Simulation summary

BaYIn2 in P4/mmm, neutral In vacancy, 32-atom cell | r2SCAN | density of states within about 0.4 eV of the Fermi level 0.624 states/eV per atom
Ge1 Hf2 in #140 | r²SCAN+rVV10 | density of states within about 0.4 eV of the Fermi level 0.383 states/eV per atom
ordered NbWS$_{1.5}$Se$_{2.5}$ in #6, v$_{\mathrm{Se}}^{0}$ center (site 3 of 5), 24-atom cell | HISS | density of states within about 0.4 eV of the Fermi level 0.252 states/eV per atom
Hg2 Rh1 in #123, Hg$_{\mathrm{Rh}}^{0}$ center, 24-atom cell | MS1 | density of states within about 0.4 eV of the Fermi level 0.383 states/eV per atom
ordered W$_{0.5}$Mo$_{0.5}$Pd$_{2}$ in #123, Ta$_{\mathrm{W}}$ center, 1 in 9 | PBEsol | density of states within about 0.4 eV of the Fermi level 0.732 states/eV per atom
Cu2 Ge1 S2 Se1 in #44 | r2SCAN | density of states within about 0.4 eV of the Fermi level 0.083 states/eV per atom
delta-Pd$_{2}$Al$_{3}$ | LDA | density of states within about 0.4 eV of the Fermi level 0.239 states/eV per atom
Sc5 Si3 in #193, Mo$_{\mathrm{Sc}}$ center (15-fold site), 1 in 20 | PBEsol | density of states within about 0.4 eV of the Fermi level 0.689 states/eV per atom
Pd2 Sc2 Sn1 in #127, Pb$_{\mathrm{Sn}}$ center, 1 in 6 | PBEsol | density of states within about 0.4 eV of the Fermi level 0.564 states/eV per atom
Ga5 Ni1 Sc6 in #65 | PBEsol | density of states within about 0.4 eV of the Fermi level 0.665 states/eV per atom | shear modulus (Hill average) 37.57 GPa | Young's modulus (Hill average) 99.03 GPa | Poisson's ratio (Hill average) 0.318 | longitudinal speed of sound in a polycrystal 5.155 km/s | transverse speed of sound in a polycrystal 2.664 km/s
Co1 Mo1 Ni2 in #139, v$_{\mathrm{Co}}^{0}$ center, 36-atom cell | r2SCAN | density of states within about 0.4 eV of the Fermi level 0.990 states/eV per atom
Co2Pt3Ni4 in C2/m | HSE12 | density of states within about 0.4 eV of the Fermi level 0.280 states/eV per atom | spin polarisation near the Fermi level -28.16 % | largest spin moment on one atom 2.564 μB
Ag1 Al3 Ba1 in #107, v$_{\mathrm{Al}}^{0}$ center (4-fold site), 25-atom cell | HISS | density of states within about 0.4 eV of the Fermi level 0.326 states/eV per atom
Cu3Au-type TaIr$_{3}$ | HISS | density of states within about 0.4 eV of the Fermi level 0.190 states/eV per atom
La6GeTe3S2 in C2/m | PBEsol | density of states within about 0.4 eV of the Fermi level 0.474 states/eV per atom
Pd1 Te2 Zr6 in #157 | r²SCAN+SOC | density of states within about 0.4 eV of the Fermi level 0.642 states/eV per atom
Cu1 Ni1 Ta1 Zn1 in #216, Au$_{\mathrm{Zn}}$ center, 1 in 8 | r²SCAN+rVV10 | density of states within about 0.4 eV of the Fermi level 0.454 states/eV per atom
ordered Y$_{4}$Ge$_{2.5}$Sn$_{0.5}$ in #82, Sb$_{\mathrm{Ge}}$ center (site 1 of 2), 1 in 10 | vdW-DF-cx | density of states within about 0.4 eV of the Fermi level 0.559 states/eV per atom
Ca2 Ga1 P3 Pd7 in #119, Pd$_{\mathrm{P}}^{0}$ center (4-fold site), 26-atom cell | TM | density of states within about 0.4 eV of the Fermi level 0.430 states/eV per atom
ScPdSn in P-62c, Ni substituting for Pd (10-fold site), 1 in 12 | vdW-DF3-opt2 | density of states within about 0.4 eV of the Fermi level 0.422 states/eV per atom
Au1 Cu2 Sn3 in #164 | PBEsol | density of states within about 0.4 eV of the Fermi level 0.326 states/eV per atom
Y2ZnSb4 in P-4m2, neutral Zn-on-Sb antisite (site 2 of 3), 28-atom cell | r2SCAN | density of states within about 0.4 eV of the Fermi level 0.290 states/eV per atom
Ga3 Mg3 Ru2 in #189, v$_{\mathrm{Ru}}^{0}$ center, 24-atom cell | HISS | density of states within about 0.4 eV of the Fermi level 0.329 states/eV per atom
ordered NiGe$_{0.25}$Si$_{0.75}$ in #36, Al$_{\mathrm{Si}}$ center (next to 6 Ni and 2 Si), 16.7% Al | HSE12 | density of states within about 0.4 eV of the Fermi level 0.170 states/eV per atom
P2 Pd5 Sr2 in #123 | HSE06 | density of states within about 0.4 eV of the Fermi level 0.285 states/eV per atom
Mg4 N8 Ta3 Ti1 in #166, Ti$_{\mathrm{Mg}}^{0}$ center (site 1 of 2), 32-atom cell | r2SCAN | density of states within about 0.4 eV of the Fermi level 0.292 states/eV per atom
Ba3 Ca1 O9 Ru2 in #164, Hf$_{\mathrm{Ba}}$ center (site 1 of 2), 1 in 6 | LAK (remark: doubtful: the average over energy may be far from the value at the Fermi level itself, and can even change the other way) | density of states within about 0.4 eV of the Fermi level 0.633 states/eV per atom
O1 Y4 in #221 | r²SCAN+D3(BJ) | density of states within about 0.4 eV of the Fermi level 1.156 states/eV per atom
B4 Co3 Fe4 Ni1 in #38, v$_{\mathrm{B}}^{0}$ center, 36-atom cell | HSE06 (remark: doubtful: the cells may be in different spin or electronic states, so their differences needn't come from the stated change) | density of states within about 0.4 eV of the Fermi level 0.255 states/eV per atom | spin polarisation near the Fermi level -19.60 % | net spin moment of the cell 48.18 μB | largest spin moment on one atom 3.040 μB
Li6 Ni1 in #12 | r2SCAN | density of states within about 0.4 eV of the Fermi level 0.425 states/eV per atom
Cu2 Hf1 Rb2 Te4 in #12 | SOGGA | density of states within about 0.4 eV of the Fermi level 0.146 states/eV per atom
La2 Ni1 Pd1 Zn1 in #8 | optB88-vdW | density of states within about 0.4 eV of the Fermi level 0.836 states/eV per atom